Calculated properties

When a F_O center (next to 2 Nb and 1 V) in monoclinic NbVO4 (P2/c, #13) (sublattice concentration 1/16) is calculated with PBEsol0, the computed widest gap near the Fermi level is 1.873 eV, the computed gap between filled and empty levels is 1.873 eV, the net spin moment of the cell is 9 μB and the largest spin moment on one atom is 2.135 μB.
We ran PET-OMat-S (machine-learned potential) on a Vac_Zn^{0} center in tetragonal ZnFe2Hf2 (P4/mbm, #127) (relative to the pure elements, supercell of 30 atoms) and found that its defect formation energy is 2.4 eV.
When the (100) orthorhombic Hf2N2Se surface (Immm, #71) (film thickness 12.4 Å) is calculated with r2SCAN meta-GGA, the surface energy is 1.8 J/m2.
We ran BEEF-vdW on cubic NiFeNbMg (F-43m, #216) and found that its volume is 14 Å³/atom.
When the (010) surface of Li2PbO3 (C2/c) (13.9 Å film) is calculated with HSEsol, the computed band gap is 2.6 eV.
When triclinic Mo3W2Nb3 (P-1, #2) is calculated with HISS, the computed band gap is 0.0 eV.
We ran r2SCAN meta-GGA on the (101) face of Z phase (CrTaN) (film thickness 11.1 Å) and found that its work function is 4.6 eV.
When a Co_Ir center in tetragonal IrTi2Si2 (P4/mbm, #127) (sublattice concentration 1/8) is calculated with r2SCAN meta-GGA, the density of states within about 0.4 eV of the Fermi level is 0.464 states/eV per atom.
We ran MACE-MPA-0 (machine-learned potential) on tetragonal NbTaVC3 (I4mm, #107) (remark: without LO-TO splitting) and found that its top optical phonon is 706 cm-1.
When a Vac_Ti^{0} center in cubic Mo2NbTi (Fm-3m, #225) (relative to the pure elements, supercell of 32 atoms) is calculated with DFT (PBEsol), the defect formation energy is 3.8 eV.
When a neutral Pd-on-Mo antisite in MoPt6Pd (P4/mmm) (32-atom cell) is calculated with r2SCAN meta-GGA, the mean outward shift of the defect site's first shell of neighbours is 0.033 Å and the largest shift of a host atom is 0.055 Å.
When Zr5Ga4 (P63/mcm) is calculated with HSEsol, the density of states within about 0.4 eV of the Fermi level is 0.674 states/eV per atom.
We ran HSE06 hybrid DFT on the (11-20) surface of SrPdAs (P63/mmc) (6.4 Å film) (remark: doubtful: it includes the strain energy of another functional's geometry) and found that its surface energy is 1.0 J/m2.
We ran HSE06 hybrid DFT on the (100) surface of GeO2 (Pnma) (7.2 Å film) and found that its ionization energy is 7.6 eV.
We ran HSE06+D3 on a sheet of TiP2O6F2 (P-3m1) (1 layer) and found that its computed smallest direct gap is 4.156 eV and its hole mass (harmonic mean over directions) is 1.226 m_e.
When the (11-20) surface of BaSrZn2SiSn (P3m1) (6.7 Å film) is calculated with r2SCAN+SOC, the work function is 3.5 eV.
When a neutral W vacancy in Ta5WAl2C4 (P-3m1) (48-atom cell, from the pure elements) is calculated with PET-OMAD-S (machine-learned potential), the defect formation energy is 1.8 eV.
When the (100) tetragonal AuCs2H5 surface (I4mm, #107) (film thickness 12.4 Å) is calculated with HSEsol, the ionization energy is 3.6 eV.
We ran SCAN+rVV10 on a H_i^{0} center in tetragonal Pd8Rh (I4/mmm, #139) (supercell of 27 atoms) and found that its density of states within about 0.4 eV of the Fermi level is 1.631 states/eV per atom.
When the (110) surface of TaNb2Al (P4/mmm) (9.5 Å film) is calculated with PBEsol+DMFT, the largest lasting moment of a d shell in the paramagnet is 0.172 μB, the largest instantaneous moment of a d shell is 1.785 μB and the mass enhancement of the quasiparticles is 1.092.
When the (100) tetragonal FeCaPN surface (P4/nmm, #129) (film thickness 5.4 Å) is calculated with HSE06 hybrid DFT, the computed band gap is 0.0 eV.
When the (110) surface of Ru5Pt4 (I4/mmm) (11.5 Å film) is calculated with DFT-LDA, the density of states within about 0.2 eV of the Fermi level is 1.030 states/eV per atom.
We ran DFT-LDA on an As_Sb center in cubic Cu3SbSe4 (P-43m, #215) (sublattice concentration 1/4) and found that its density of states within about 0.4 eV of the Fermi level is 0.471 states/eV per atom.
When orthorhombic AgCuCo8W2Nb4 (Fmmm, #69) is calculated with BEEF-vdW, the computed band gap is 0.0 eV.
When the (010) monoclinic HgAgRbSe2 surface (C2/m, #12) (film thickness 8.8 Å) is calculated with HSEsol, the electron affinity is 2.8 eV.
When monoclinic Sn2Zn2Sr3 (C2/m, #12) is calculated with HSE06 hybrid DFT, the density of states within about 0.4 eV of the Fermi level is 0.357 states/eV per atom.
We ran HSEsol on the (110) orthorhombic VTiO4 surface (C2221, #20) (film thickness 4.6 Å) and found that its computed band gap is 2.3 eV.
We ran BEEF-vdW on the (100) tetragonal NiRhP surface (P4/nmm, #129) (film thickness 5.2 Å) (remark: doubtful: the gap is so narrow that the bands may be crossed or inverted) and found that its computed smallest direct gap is 0.019 eV.
We ran HSE12s on the (001) monoclinic Bi2In2Au3 surface (C2/m, #12) (film thickness 17.2 Å) and found that its computed band gap is 0.0 eV.
We ran r2SCAN meta-GGA on the (11-20) rhombohedral sodium hydrogen sulfide surface (R3m, #160) (film thickness 15.5 Å) and found that its surface energy is 0.3 J/m2.
We ran DFT (PBEsol) on orthorhombic Au2Pt2La (Immm, #71) and found that its energy of formation is -0.5 eV/atom.
We ran DFT-LDA on Zr substituting for Al (6-fold site) in δ-Pd2Al3 (P-3m1) (11.1% Zr) and found that its density of states within about 0.4 eV of the Fermi level is 0.326 states/eV per atom.